Calculated properties

[HSE06 hybrid DFT] an N vacancy with added H near the interface of pseudomorphic Al0.25Ga0.75N on GaN(0001), 1.6 Å into the GaN from interface 1, the Ga face, (0001), of GaN against Al0.25Ga0.75N (remark: one site in one model; the passivant doesn't stay bonded at the defect; not checked against measurements): passivation energy ΔE_pass w.r.t. molecular H2 at EF − E_VBM = Eg/2 in GaN (< 0 if exothermic) = 0.13 eV
[r²SCAN+rVV10//rev-vdW-DF2] Langmuir–Hinshelwood step cyclo[C(CCH)CHCHCHCHCH](a) + O(a) → cyclo[C(CCH)CCHCHCHCH](a) + OH(a) over Mo(110) (remark: not checked against measurements): ΔrE for separately adsorbed species = 1.32 eV
[PBEsol on rescaled r²SCAN geometries] titanium silicide TiSi2 (space group Fddd), freestanding [010]-oriented nanowire, 0.57 nm in diameter,, axes chosen so that a < b < c, 15-atom Ti5Si10 repeat unit (remark: not checked against measurements; partly reconstructed from the ideal cut): formation energy per atom relative to the parent bulk crystal at 0 K = 1.235 eV per atom, excess energy per unit nominal surface area at 0 K = 2.03 J/m^2
[r2SCAN meta-GGA] amorphous oxide with a metal composition of In:Ga:Zn = 2:1:1, Zn atom (neighbours O at 1.94, 2.02 and 2.02 Å; nearest metal Zn at 2.88 Å; 1.87 Å from the defect) with the most spin in its sphere at an O vacancy (charge +1; the missing O was bonded to 2 In and 2 Zn; nearest metals Zn at 1.9 Å, Zn at 2.0 Å, In at 2.4 Å, In at 2.5 Å and Ga at 3.3 Å) (remark: a learned potential made the glass; it may ionize in a larger cell; this form is never the stable one in HSE06): s-channel spin population in the atom's projector augmented-wave sphere = 0.076 electrons, p spin population ρp inside the atom's PAW sphere = 0.042 electrons, d-orbital spin population in the atom's PAW sphere = -0.002 electrons
[HSE06 hybrid DFT] monoclinic ZrO2 (space group P21/c), Fe on Zr's site, charge -1, spin 5/2, about C1 symmetry, nucleus: O with 3 Zr at 2.13 to 2.24 Å and 1 Fe at 2.17 Å, 2.17 Å from the atom with the most spin: smallest-magnitude principal value of the ¹⁷O hyperfine tensor = -5.08 MHz, oxygen-17 hyperfine interaction tensor eigenvalue with the middle absolute value = -5.79 MHz, largest-magnitude principal value of the ¹⁷O hyperfine tensor = -13.1 MHz, core-polarization contribution to the ¹⁷O isotropic hyperfine coupling constant = 2.00 MHz
[r²SCAN-D4/SMD//B3LYP-D4] Si–N bond scission by aqueous HF in the presence of H3O⁺ for the SiH2(NH2)–NHSiH3 cluster model of H-rich SiN_x or polysilazane, 3 more waters included explicitly, 1 mol dm⁻³ etchant with its components already associated, proceeds associatively (remark: this method missed its lab check): ΔG of the reactant complex vs. separated reactants (25 °C) = -19.0 kJ/mol, ΔG for forming the first intermediate, an adduct, from the separate reactants at 25 °C = -23.6 kJ/mol, G_rel of the 2nd TS (4 H transfers, T = 25 °C, zero at isolated reactants) = -13.3 kJ/mol, Gibbs free energy change from the separated reactants to the second intermediate, an adduct, at 25 °C = -57.1 kJ/mol, relative Gibbs energy of TS3 at 25 °C (Si-F bond formation and H transfer, separated reactants = 0) = -35.1 kJ/mol, Gibbs free energy of the third intermediate (adduct) relative to the separated reactants at 25 °C = -73.3 kJ/mol
[r²SCAN+rVV10] Co(CO)3(NO) adsorbate on the clean (111) surface of copper, molecular adsorbate, areal density 1.14 nm⁻²: closest bonding distance of adsorbate Co to surface Cu = 2.48 angstrom, closest bonding distance of adsorbate C to surface Cu = 2.15 angstrom, closest bonding distance of adsorbate O to surface Cu = 2.03 angstrom, closest bonding distance of adsorbate N to surface Cu = 1.96 angstrom, maximum adsorption-induced Co–N bond length change = 0.277 angstrom, maximum adsorption-induced N–O bond length change = 0.137 angstrom
[r²SCAN ΔSCF] amorphous oxide with a metal composition of In:Ga:Zn = 2:1:2, O atom (of those within 4 Å) whose 1s level changes most at an O vacancy holding one H (charge +1) (remark: not checked against measurements; a learned potential made the glass; some sites include a lasting rearrangement of the glass): 1σ of the O 1s CLS (N = 12 sites) = 0.36 eV
[ωB97M-V//ωB97X-D3(BJ)] gaseous RhI, name: rhodium monoiodide (remark: not checked against measurements; probably a little low, as the bonds to iodine come out too short): vertical EA = 1.67 eV, negative-ion vertical detachment energy = 1.67 eV
[PBE0-D3(BJ) on r²SCAN+rVV10 geometries] normal-density amorphous SiO2 generated by bond switching, one Ne atom, deepest energy well in a single cell, centered 3.11 Å from the closest atom of the undisturbed matrix, with a closest contact of 3.11 Å between Ne and O (remark: not checked against measurements; the glass is a bond-switching model): solution energy (relative to the free gas, negative if bound) = -0.09 eV
[HSE06 on r²SCAN geometries] amorphous oxide with a metal composition of In:Ga:Zn = 1:3:6, Zn atom (neighbours O at 1.89 and 1.90 Å; H at 1.73 Å; nearest metal Zn at 2.83 Å; 1.73 Å from the defect) with the most spin in its sphere at an O vacancy holding one H (charge 0; as H on metal; the missing O was bonded to 1 Ga and 3 Zn; nearest metals Zn at 1.8 Å, Ga at 1.9 Å, Zn at 2.2 Å, Zn at 2.7 Å and Zn at 3.5 Å) (remark: a learned potential made the glass; it may ionize in a larger cell; this form is never the stable one in HSE06): s-channel spin population in the atom's projector augmented-wave sphere = 0.061 electrons, p spin population ρp inside the atom's PAW sphere = 0.061 electrons, d-orbital spin population in the atom's PAW sphere = 0.002 electrons
[HSE06 on r²SCAN+rVV10 geometries] LiNb0.864Ta0.136O3 (space group R3c), 180° domain boundary on (11-20), the Y wall, one random arrangement of 220 sites (remark: not checked against measurements): domain wall formation energy (DWE) = 161 mJ/m², average domain wall migration barrier per unit area for a one-step advance of a flat wall = 37 mJ/m²
[r²SCAN+rVV10] amorphous Si3N4 with 4.3 NH2 and 4.3 NH per nm², reaction [C4H10O3Si]H* + HfCl4 → [C4H10O3Si]HfCl3* + HCl at a full inhibitor layer of butyltrihydroxysilane (bound by Si(nBu)(OH)3 + NH2* → SiC4H11O3* + NH3; 3.4 per nm²), 1.16 nm² cell (remark: not checked against measurements; its edge-sharing tetrahedra may be unusually reactive; one patch of a glass that a learned potential made; the slab has a lower form): net reaction energy with reactants and products at infinite separation = -0.61 eV
[r²SCAN+rVV10] hydrogenated amorphous silicon carbide (a-SiC:H, 42 at.% H, Si40C44H60 cell), reaction Si-H + HF → Si-F + H2 of one molecule with one Si-H bond, one representative 1.51 Å bond, attacked Si coordinated by 1 H and 3 C, leaving H by 1 Si (remark: the glass is a bond-switching model): zero-point energy correction to the pre-reaction complex energy (relative to the free gas and the empty glass) = 0.04 eV, ZPE correction to the TS energy (relative to the gas-phase molecule and the empty glass) = -0.03 eV, change in zero-point energy on reaction, from the free gas and the empty glass to the reacted glass and the free by-product = -0.14 eV
[r2SCAN meta-GGA] amorphous oxide with a metal composition of In:Ga:Zn = 5:1:6, Zn atom (neighbours O at 1.93, 1.94, 2.05 and 2.38 Å; nearest metal In at 3.01 Å; 1.83 Å from the defect) at an O vacancy (charge +1; the missing O was bonded to 1 In and 3 Zn; nearest metals Zn at 1.8 Å, In at 2.0 Å, Zn at 2.5 Å, Zn at 2.8 Å and Zn at 3.7 Å) (remark: a learned potential made the glass; it may ionize in a larger cell; this form is never the stable one in HSE06): s-channel spin population in the atom's projector augmented-wave sphere = 0.020 electrons, p spin population ρp inside the atom's PAW sphere = 0.026 electrons, d-orbital spin population in the atom's PAW sphere = 0.012 electrons
[LC-ωPBE-D3(BJ)/SMD//B3LYP-D4 with no outer waters] aqueous conversion of C10H14N2O8²⁻ (singlet, protonated at amine N ×2) to C10H14N2O8²⁻ (singlet, closed by a hydrogen bond from an acidic OH to another of its oxygens, protonated at amine N and carboxyl O), ligand, in any protonation state: ethylenediaminetetraacetate (remark: not checked against measurements): standard Gibbs energy change at 25 °C = 6.2 kJ/mol